Simulation summary

Task: estimate the HSE result for the nitrogen-magnesium pair (N_O–Mg_Hf) in monoclinic hafnia (#14) (charge +2, spin 1/2, on the O site with 3 Hf at a mean 2.08 Å, about C1 symmetry, nucleus: Hf with 7 O at 2.04 to 2.25 Å, 3.06 Å from the atom with the most spin) (remark: the isotropic part lacks core polarization).
Answer: isotropic ¹⁷⁷Hf hyperfine coupling a 26.2 MHz and axial ¹⁷⁷Hf hyperfine coupling b (A∥ = a + 2b) 3.08 MHz

Q: What does HSE give for the hydrogen-vacancy pair (H_i–V_O) in ordered Hf0.5Zr0.5O2 (#7) (polar orthorhombic phase, Hf and Zr in alternate (001) planes, charge -2, spin 1/2, on the O site with 1 Hf and 2 Zr at a mean 2.11 Å, about C1 symmetry, nucleus: Hf with 1 H at 2.02 Å and 6 O at 2.03 to 2.19 Å, 3.7 Å from the atom with the most spin) (remark: hardly checked against measurements for such a metal; the isotropic part lacks core polarization)?
A: The isotropic ¹⁷⁷Hf hyperfine coupling a is 16.0 MHz and the axial ¹⁷⁷Hf hyperfine coupling b (A∥ = a + 2b) is 1.47 MHz.

Task: estimate the HSE result for the vacancy-vacancy pair (V_O–V_O) in hafnium orthosilicate (#141) (charge +1, spin 1/2, about C2v symmetry, nucleus: Hf with 6 O at 2.09 to 2.21 Å, 2.93 Å from the atom with the most spin) (remark: hardly checked against measurements for such a metal; the orbital term is left out, and may be large; the isotropic part lacks core polarization).
Answer: isotropic ¹⁷⁷Hf hyperfine coupling a -31.5 MHz and axial ¹⁷⁷Hf hyperfine coupling b (A∥ = a + 2b) 3.10 MHz